First-principles data

B migration toward the interior of rhodium at its stepped (211) surface (starting at the energetically preferred surface site and ending at the preferred site in the first 2.15 Å below the surface, 1.4 B atoms/nm²) was studied in rev-vdW-DF2 + harmonic transition-state theory (remark: not checked against measurements), where its log₁₀[k(200 °C)/s⁻¹] equals 1.5, its log₁₀[k(300 °C)/s⁻¹] equals 3.5 and its log₁₀[k(400 °C)/s⁻¹] equals 4.9.
Within optB88-vdW//rev-vdW-DF2, RuCl2(CO)3* → RuCl(CO)3* + Cl* on Ru(0001) precovered with 13.8 Al/nm² (simulation cell of 1.02 nm² in the surface plane) (remark: the same calculation in rev-vdW-DF2 missed its lab check on clean surfaces' barriers; an adsorbed state may be short-lived; it may split as it lands) is found to have a transition-state energy relative to the adsorbed reactant of 0.11 eV.
An O atom (bonded to 4 In; 3.97 Å from the defect) at an O vacancy with one H 3.4 Å away (charge -1; as H on metal; the missing O was bonded to 1 In, 1 Ga and 2 Zn; the metals nearest to the vacant site are In at 1.4 Å, In at 2.1 Å, In at 2.1 Å, Zn at 3.0 Å and Ga at 3.4 Å) in amorphous InGaZnO_x (In/Ga/Zn molar ratio 4/2/3) was studied in HSE06 on r2SCAN geometries (remark: such values missed their lab check; a learned potential made the glass; metals trap two of the electrons, and in HSE06 such forms are almost never as stable as charge +1), where its ¹⁷O QCC (C_Q) equals 2.42 MHz.
Within harmonic transition-state theory on optB88-vdW//rev-vdW-DF2, SiH2I(a) → SiH2(a) + I(a) on Ti5Si3(0001)-Si/Ti (remark: the same calculation in rev-vdW-DF2 missed its lab check on barriers; the program warned about an electronic state; a lower path, on which other bonds change too, may exist; a much lower path may exist; no saddle was found on the path) is found to have a base-10 logarithm of the forward reaction rate constant in s⁻¹ at 200 °C of 1.6, a base-10 logarithm of the forward reaction rate constant in s⁻¹ at 300 °C of 3.8, a base-10 logarithm of the forward reaction rate constant in s⁻¹ at 400 °C of 5.3 and a log10(k_rev/s⁻¹) at 300 °C, per site at unit coverages of -5.2.
the gas-phase abstraction by NH2 from Sc(N(CH3)2)3, giving Sc(CH3NCH2)(N(CH3)2)2 + NH3 was studied in PBE0-D3(BJ)//ωB97X-D3(BJ) (remark: the same calculation in ωB97M-V missed its lab check on transition metals' reaction enthalpies), where its heat of reaction ΔH at 298 K equals -106.4 kJ/mol.
The complex formed by Ga at a substitutional site and the vacancy (Ga_{Ge}–V_{Ge}) in alpha-Ge (at the measured lattice, charge 0, spin 1/2, about Cs symmetry, nucleus: Ge with 4 Ge at 2.45 to 2.46 Å, 4.15 Å from the atom with the most spin, mean of 2 alike) was studied in r2SCAN on HSE06 geometries (remark: sensitive to the k-mesh; rough, as it's sensitive to the k-mesh; the isotropic part lacks core polarization), where its a_iso(⁷³Ge) equals -13.9 MHz and its b(⁷³Ge) (hyperfine tensor with A∥ = a + 2b) equals -1.95 MHz.
Within r2SCAN ΔSCF on r2SCAN+rVV10 geometries, an N atom (bonded to C and W, and to Ta of the surface) of intact adsorbed W(NtBu)2(NMe2)2 on bare cubic TaN(100), distorted (coverage 0.65 per nm²) (remark: not checked against measurements; the thin slab distorts; the surface is metastable, as it has a lower form; the slab is probably too thin, so it may be 0.4 eV off; at best metastable, as a reacted form is lower; a bond of the surface opens) is found to have a core-level N 1s binding-energy shift (relative to N bonded to C and W in gaseous W(NtBu)2(NMe2)2, after adding the adsorbate-free surface's work function) of -1.12 eV, an initial-state part of the N 1s shift (relative to N bonded to C and W in gaseous W(NtBu)2(NMe2)2, after adding the adsorbate-free surface's work function) of 0.98 eV and a final-state (screening) part of the N 1s shift (relative to N bonded to C and W in gaseous W(NtBu)2(NMe2)2, after adding the adsorbate-free surface's work function) of -2.10 eV.
Within HSE06, the nitrogen vacancy with an added sulfur atom near the interface of SiO2 deposited on the polar faces of GaN (1.3 Å inside GaN from interface 1, SiO2/GaN on the (0001) Ga face) (remark: one site in one model; the defect moves or rebonds away from this site; includes a wider rearrangement of the stack; a lower state of another sort isn't counted; its rebonding leaves an atom further out short of a bond; not checked against measurements) is found to have a passivation reaction energy (negative if exothermic) exchanging atoms with orthorhombic S8 (Fermi level at mid-gap of GaN) of -1.86 eV and a passivation reaction energy (negative if exothermic) from H2S, releasing H2 (Fermi level at mid-gap of GaN) of -1.43 eV.
Within r2SCAN ΔSCF on r2SCAN+rVV10 geometries, a surface Hf atom (bonded to 7 O; 1.5 Å below the adsorbate-free surface's top heavy atom) beside intact adsorbed Ti(OMe)4 on hydroxylated monoclinic HfO2(-111), with 2.3 terminal OH and 2.3 bridging OH per nm² (coverage 0.76 per nm²) (remark: its lab check passed, but had no case like this; its calibration, in a metal, may not carry over; a bond of the surface opens; less sure for a transition metal in a compound) is found to have a Hf 4f7/2 core ionization energy (relative to the vacuum level of the surface with no adsorbate, calibrated using one experimental peak) of 21.19 eV.
the SiF3-Si(SiH3)(GeH3)2/F⁻ etch reaction (SiGe cluster model, Si-Si bond breaking, aqueous) (explicit solvation by 3 further H2O, 1 mol dm⁻³ etchant, by an associative mechanism) was studied in r2SCAN-D4/SMD//B3LYP-D4 (remark: this method missed its lab check; in ωB97M-V/SMD it lies below a neighboring minimum, so is no barrier from that side), where its Gibbs free energy of the fourth transition state (H transfer) relative to the separated reactants at 25 °C equals -13.5 kJ/mol.
AlEt3 adsorbed on Si(100)-(2×1), with one NH2 and one H on each dimer, and every NH2 on the same side of the row (molecular adsorption, coverage 0.85 nm⁻²) was studied in r2SCAN+rVV10, where its total Bader charge summed over the adsorbate atoms, net of nuclear charge equals -0.02 e and its adsorption-induced vacuum level shift equals 0.70 eV.
the breaking of the silicon-silicon bond in SiH(SiH3)2-SiH3 (a molecular model of silicon) by the F⁻ ion in water (explicit solvation by 2 further H2O, 1 mol dm⁻³ etchant, by an associative mechanism) was studied in LC-ωPBE-D3(BJ)/SMD//B3LYP-D4 (remark: this method missed its lab check), where its ΔGPC relative to isolated reactants (T = 25 °C) equals -10.9 kJ/mol.